When V2FeRh (Pmma) is calculated with r²SCAN, the density of states at the Fermi level is 0.83 per eV per atom.
When Rb2NdErTe4 (P2/m) is calculated with r2SCAN+rVV10 (remark: 4f levels left out), the distance to the convex hull is 5 meV per atom and the mass per unit volume is 5.50 g/cm3.